DFT results

HSE06 gives the nitrogen-vacancy–fluorine complex near the interface of Al2O3-capped Al0.25Ga0.75N(0001) (4.0 Å inside Al0.25Ga0.75N from interface 1, Al2O3/Al0.25Ga0.75N on the (0001) Ga face) (remark: one site in one model) a M_tot (spin) for charge state +2 of 0.00 Bohr magnetons, a nearest-neighbor distance of the F atom, to Al, charge state +2 of 1.940 Å and an intrinsic atomic orbital (IAO) partial charge of F in charge state +2 of -0.47 e.

HSE06 gives Te on Si's site near the interface of pseudomorphic Si0.75Ge0.25 on Si(001) (2.1 Å into the Si0.75Ge0.25 from interface 1, at a site bonded to 4 Si) (remark: one site in one model) a M_tot (spin) for charge state +1 of 1 Bohr magnetons, a nearest-neighbor distance of the Te atom, to Si, charge state +1 of 2.636 Å, an intrinsic atomic orbital (IAO) partial charge of Te in charge state +1 of 0.30 e and a max. Hirshfeld spin per atom (Si, q = +1) of 0.09 Bohr magnetons.

HSE06 gives P on In's site near the interface of pseudomorphic In0.5Ga0.5As on InP(001) (1.0 Å into the InP from interface 1, at a site bonded to 2 As + 2 P) (remark: one site in one model) a M_tot (spin) for charge state 0 of 0.00 Bohr magnetons, a d_min of the P atom (bond to P, q = 0) of 2.280 Å and an intrinsic atomic orbital (IAO) partial charge of P in charge state 0 of 0.15 e.

HSE06 predicts that Al on Si's site near the interface of Si3N4 on the polar faces of Al0.25Ga0.75N (2.6 Å into the amorphous Si3N4 from interface 1, the metal face, (0001), of Al0.25Ga0.75N against Si3N4, at a site bonded to 4 N) (remark: one site in one model; the defect moves or rebonds away from this site) has a M_tot (spin) for charge state 0 of 1 Bohr magnetons, a nearest-neighbor distance of the Al atom, to N, charge state 0 of 1.719 Å, an intrinsic atomic orbital (IAO) partial charge of Al in charge state 0 of 1.12 e and a max. Hirshfeld spin per atom (N, q = 0) of 0.56 Bohr magnetons.

HSE06 gives interstitial O near the SiO2/GaN(1-100) interface (in amorphous SiO2, 0.7 Å from interface 1, coordinated by 2 Ga and 1 Si in charge state +2 and by 1 Ga and 1 Si in charge state -2) (remark: one site in one model) a M_tot (spin) for charge state 0 of 0.00 Bohr magnetons, a nearest-neighbor distance of the O atom, to N, charge state 0 of 1.457 Å and an intrinsic atomic orbital (IAO) partial charge of O in charge state 0 of -0.56 e.

HSE06 predicts that Sn on In's site near the interface of amorphous HfO2 on amorphous In3GaZn2O8 (1.8 Å into the amorphous In3GaZn2O8 from interface 2, at a site bonded to 6 O) (remark: one site in one model) has a M_tot (spin) for charge state +1 of 0.00 Bohr magnetons, a nearest-neighbor distance of the Sn atom, to O, charge state +1 of 2.103 Å and an intrinsic atomic orbital (IAO) partial charge of Sn in charge state +1 of 1.71 e.

HSE06 gives a Ge vacancy near the SiO2/strained Si0.5Ge0.5(001) interface (in-plane lattice parameter of Si) (in the Si0.5Ge0.5, 6.2 Å away from interface 2, site bonded to 2 germanium and 2 silicon atoms) (remark: one site in one model) a M_tot (spin) for charge state 0 of 0.00 Bohr magnetons and a shortest Si-Ge distance across the vacancy in charge state 0 of 2.82 Å.

HSE06 predicts that a regular Ge-Ge bond with an added F atom near the nitrided GeO2/Ge(001) interface (distance from interface 2 into the Ge: 1.1 Å) (remark: one site in one model; the passivant doesn't stay bonded at the defect) has a M_tot (spin) for charge state -1 of 0.00 Bohr magnetons, a nearest-neighbor distance of the F atom, to Ge, charge state -1 of 1.889 Å and an intrinsic atomic orbital (IAO) partial charge of F in charge state -1 of -0.59 e.

HSE06 predicts that O vacancy in the vicinity of the a-Al2O3/a-HfO2 interface (distance to interface 1 = 1.9 Å, in a-Al2O3, Al coordination number 3) (remark: one site in one model) has a M_tot (spin) for charge state +1 of 1 Bohr magnetons, a shortest Al–Al internuclear distance across the vacancy with defect charge q = +1 of 3.01 Å and a max. Hirshfeld spin per atom (Al, q = +1) of 0.34 Bohr magnetons.

HSE06 predicts that F_S point defect in unsupported puckered 2D SnS (remark: such sites, shapes and spins missed their lab check) has a total magnetic moment (spin only) in charge state +1 of 0.0 Bohr magnetons, a d(F–Sn) to the nearest neighbour at q = +1 of 2.15 Å, a q_Bader(F), charge state +1 of -0.83 e, a total magnetic moment (spin only) in charge state 0 of 1 Bohr magnetons, a d(F–Sn) to the nearest neighbour at q = 0 of 2.13 Å and a q_Bader(F), charge state 0 of -0.84 e.

HSE06 predicts that interstitial O near the HfO2/GaN(0001) interface (3.3 Å into the GaN from interface 1, the Ga face, (0001), of GaN against HfO2, bonded to 4 Ga at charge +2, bonded to 2 Ga + 1 N at charge 0) (remark: one site in one model; the defect moves or rebonds away from this site) has a M_tot (spin) for charge state +2 of 2 Bohr magnetons, a nearest-neighbor distance of the O atom, to Ga, charge state +2 of 1.964 Å, an intrinsic atomic orbital (IAO) partial charge of O in charge state +2 of -0.70 e and a max. Hirshfeld spin per atom (N, q = +2) of 0.77 Bohr magnetons.

r2SCAN+rVV10 gives one P atom on free-standing monolayer 1H-WSe2 with a double Se vacancy spanning both faces at minimum separation (at the penetration transition state) (remark: bonds of the sheet break open) a total spin magnetic moment of 1 Bohr magnetons.

r2SCAN gives an interstitial Ag atom in Si-rich hydrogenated amorphous silicon nitride (a-SiN:H) containing 13 at.% H (total cell charge +1, mean over cells of the lowest-energy site) (remark: the glass is a bond-switching model) a total magnetic moment of 0.0 Bohr magnetons.

HSE06+D3(BJ) gives interstitial H near the interface of amorphous SiO2 on monolayer MoS2 (5.1 Å into the amorphous SiO2 from interface 2, bonded to 1 O at charge +1, bonded to 1 Si at charge -1) (remark: one site in one model) a M_tot (spin) for charge state 0 of 1 Bohr magnetons, an intrinsic atomic orbital (IAO) partial charge of H in charge state 0 of 0.01 e and a max. Hirshfeld spin per atom (H, q = 0) of 0.81 Bohr magnetons.

HSE06 predicts that an O vacancy with 2 N in place of 2 O beside it near the interface of Al2SiO5 on GaN(0001) (interface 1, GaN (0001) (Ga face)/amorphous Al2SiO5, d = 0.8 Å into the Al2SiO5) (remark: one site in one model; involves a charge at which two N have bonded as N2 or its anion; the defect moves or rebonds away from this site) has a M_tot (spin) for charge state +3 of 1 Bohr magnetons and a max. Hirshfeld spin per atom (N, q = +3) of 0.53 Bohr magnetons.

HSE06 gives an O vacancy near the interface of HfO2 on Ga-terminated GaAs(001) (5.7 Å into the amorphous HfO2 from interface 2, the lower cation-terminated (001) face of GaAs against HfO2, at a site bonded to 3 Hf) (remark: one site in one model; the defect moves or rebonds away from this site) a M_tot (spin) for charge state +2 of 0.00 Bohr magnetons and a shortest Hf–Hf internuclear distance across the vacancy with defect charge q = +2 of 3.73 Å.

HSE06+D3(BJ) predicts that an O vacancy with added F near the interface of amorphous Al2O3 on monolayer WSe2 (distance from interface 1 into the amorphous Al2O3: 1.7 Å) (remark: one site in one model) has a M_tot (spin) for charge state 0 of 1 Bohr magnetons, a nearest-neighbor distance of the F atom, to Al, charge state 0 of 1.757 Å, an intrinsic atomic orbital (IAO) partial charge of F in charge state 0 of -0.48 e and a max. Hirshfeld spin per atom (W, q = 0) of 0.37 Bohr magnetons.

HSE06 predicts that chromium substituting for molybdenum in a free-standing 2H Janus MoSSe single layer (remark: may be a broken-symmetry spin state; such sites, shapes and spins missed their lab check) has a total magnetic moment (spin only) in charge state +1 of 1 Bohr magnetons, a total magnetic moment (spin only) in charge state 0 of 0.0 Bohr magnetons and a total magnetic moment (spin only) in charge state -1 of 1 Bohr magnetons.

HSE06 predicts that the H interstitial near the amorphous Al2O3/bixbyite In2O3(001) interface (z = 1.2 Å into a-Al2O3 (z = 0 at interface 1), nearest bonded atoms 1 O at q = +1 and 2 In at q = -1) (remark: one site in one model) has a M_tot (spin) for charge state 0 of 1 Bohr magnetons, an intrinsic atomic orbital (IAO) partial charge of H in charge state 0 of 0.04 e and a max. Hirshfeld spin per atom (H, q = 0) of 0.41 Bohr magnetons.

HSE06 predicts that near-interface H interstitial in the o-HfO2(100)/a-SiO2 stack (on the a-SiO2 side, 1.0 Å from interface 2, bonds: 1 O at charge +1, 1 Hf and 1 Si at charge -1) (remark: one site in one model; the H stays a proton, with its electrons on the stack's own atoms) has a M_tot (spin) for charge state 0 of 1 Bohr magnetons, a nearest-neighbor distance of the H atom, to O, charge state 0 of 1.003 Å, an intrinsic atomic orbital (IAO) partial charge of H in charge state 0 of 0.38 e and a max. Hirshfeld spin per atom (Hf, q = 0) of 0.37 Bohr magnetons.

HSE06 gives a Ga vacancy near the interface of pseudomorphic Al0.5Ga0.5N on GaN(0001) (4.2 Å into the GaN from interface 2, the N face, (000-1), of GaN against Al0.5Ga0.5N, at a site bonded to 4 N) (remark: one site in one model; a broken-symmetry spin state) a M_tot (spin) for charge state +1 of 0.00 Bohr magnetons, a shortest N–N internuclear distance across the vacancy with defect charge q = +1 of 3.59 Å and a max. Hirshfeld spin per atom (N, q = +1) of 0.76 Bohr magnetons.

HSE06 predicts that an O vacancy near the interface of HfO2/SiO2 on Si(001) (model 2) (3.1 Å from the second SiO2/HfO2 interface, numbered 3, into amorphous HfO2, 3 Hf bonded) (remark: one site in one model) has a M_tot (spin) for charge state +1 of 1 Bohr magnetons, a shortest Hf–Hf internuclear distance across the vacancy with defect charge q = +1 of 3.54 Å and a max. Hirshfeld spin per atom (Hf, q = +1) of 0.37 Bohr magnetons.

HSE06 predicts that a Si vacancy near the interface of SiO2 on 4H-SiC(11-20) (6.8 Å into the 4H-SiC from interface 1, at a site bonded to 4 C) (remark: one site in one model) has a M_tot (spin) for charge state -2 of 2 Bohr magnetons, a shortest C–C internuclear distance across the vacancy with defect charge q = -2 of 3.28 Å and a max. Hirshfeld spin per atom (C, q = -2) of 0.54 Bohr magnetons.

HSE06 gives W on Ga's site with added H near the interface of amorphous Al2O3 on β-Ga2O3(-201) (0.3 Å into the β-Ga2O3 from interface 1) (remark: one site in one model) a M_tot (spin) for charge state +1 of 1 Bohr magnetons and a max. Hirshfeld spin per atom (W, q = +1) of 0.76 Bohr magnetons.